Computed values

r2SCAN+rVV10 run on hexagonal CaGa2Sb2 (P6_3/mmc, hexagonal) finished: interband transition threshold = 1.07 eV, solar absorptivity of the opaque material = 57 %, VLT (10 nm film) = 24 %, spectral width of the hyperbolic regime = 0.00 eV, interband ε_2 averaged over 800–2500 nm = 1.1
r2SCAN+rVV10 run on rhombohedral Ag3Bi3SnSe8 (R-3m, rhombohedral) finished: interband transition threshold = 0.86 eV, solar absorptivity of the opaque material = 51 %, VLT (10 nm film) = 14 %, spectral width of the hyperbolic regime = 0.00 eV, interband ε_2 averaged over 800–2500 nm = 3.6
r2SCAN+rVV10 run on rhombohedral ordered SnTe0.5Se0.5 (R3m, rhombohedral) finished: interband transition threshold = 0.84 eV, solar absorptivity of the opaque material = 53 %, VLT (10 nm film) = 18 %, spectral width of the hyperbolic regime = 0.00 eV, interband ε_2 averaged over 800–2500 nm = 7.1
r²SCAN run on cubic ordered Ba0.5Ca0.5B6 (Fm-3m, cubic) finished: interband transition threshold = 2.09 eV, solar absorptivity of the opaque material = 71 %, VLT (10 nm film) = 58 %, interband ε_2 averaged over 800–2500 nm = 0.02
r2SCAN+rVV10 run on trigonal Zr3Te2S4 (P3m1, trigonal) finished: interband transition threshold = 0.61 eV, solar absorptivity of the opaque material = 63 %, VLT (10 nm film) = 53 %, spectral width of the hyperbolic regime = 0.00 eV, interband ε_2 averaged over 800–2500 nm = 8.7
r2SCAN+rVV10 run on orthorhombic YAuGeTe3 (Cmcm, orthorhombic) finished: interband transition threshold = 0.64 eV, solar absorptivity of the opaque material = 57 %, VLT (10 nm film) = 23 %, spectral width of the hyperbolic regime = 0.00 eV, interband ε_2 averaged over 800–2500 nm = 2.9
r²SCAN run on tetragonal Bi2ZnO6 (P4_2/mnm, tetragonal) finished: interband transition threshold = 0.69 eV, solar absorptivity of the opaque material = 78 %, VLT (10 nm film) = 69 %, spectral width of the hyperbolic regime = 0.00 eV, interband ε_2 averaged over 800–2500 nm = 2.0
r²SCAN run on rhombohedral CoAuSe2 (R-3m, rhombohedral) finished: interband transition threshold = 1.09 eV, solar absorptivity of the opaque material = 58 %, VLT (10 nm film) = 26 %, spectral width of the hyperbolic regime = 0.00 eV, interband ε_2 averaged over 800–2500 nm = 3.3
r²SCAN run on monoclinic AgCuS4 (P2/c, monoclinic) finished: interband transition threshold = 0.38 eV, negative of the ratio of the real to the imaginary part of the permittivity at 633 nm = 0.14, solar absorptivity of the opaque material = 62 %, VLT (10 nm film) = 73 %, spectral width of the hyperbolic regime = 0.00 eV, interband ε_2 averaged over 800–2500 nm = 21
r2SCAN+rVV10 run on trigonal Ca3Cu2Sn2P4 (P-3m1, trigonal) finished: interband transition threshold = 1.46 eV, solar absorptivity of the opaque material = 61 %, VLT (10 nm film) = 30 %, spectral width of the hyperbolic regime = 0.00 eV, interband ε_2 averaged over 800–2500 nm = 0.39
r²SCAN run on monoclinic CuAuTe2Se2 (P2/c, monoclinic) finished: interband transition threshold = 0.30 eV, solar absorptivity of the opaque material = 50 %, VLT (10 nm film) = 28 %, spectral width of the hyperbolic regime = 0.00 eV, interband ε_2 averaged over 800–2500 nm = 25
r²SCAN run on TmH3 (P-3c1) finished: interband transition threshold = 2.12 eV, solar absorptivity of the opaque material = 77 %, VLT (10 nm film) = 75 %, spectral width of the hyperbolic regime = 0.00 eV, interband ε_2 averaged over 800–2500 nm = 0.00
r²SCAN run on hexagonal Ca2CuBe2P3 (P6_3/mmc, hexagonal) finished: interband transition threshold = 1.93 eV, solar absorptivity of the opaque material = 67 %, VLT (10 nm film) = 42 %, spectral width of the hyperbolic regime = 0.00 eV, interband ε_2 averaged over 800–2500 nm = 0.08
r²SCAN run on trigonal CuZnGaF6 (P-31c, trigonal) finished: interband transition threshold = 7.08 eV, solar absorptivity of the opaque material = 94 %, VLT (10 nm film) = 95 %, spectral width of the hyperbolic regime = 0.00 eV, interband ε_2 averaged over 800–2500 nm = 0.50
r2SCAN+rVV10 run on monoclinic Ba2CuAs2 (C2/m, monoclinic) finished: interband transition threshold = 0.81 eV, solar absorptivity of the opaque material = 61 %, VLT (10 nm film) = 32 %, spectral width of the hyperbolic regime = 0.00 eV, interband ε_2 averaged over 800–2500 nm = 2.8
r2SCAN+rVV10 run on monoclinic Tl2Sn3Te4 (C2/m, monoclinic) finished: interband transition threshold = 0.71 eV, solar absorptivity of the opaque material = 44 %, VLT (10 nm film) = 12 %, spectral width of the hyperbolic regime = 0.00 eV, interband ε_2 averaged over 800–2500 nm = 13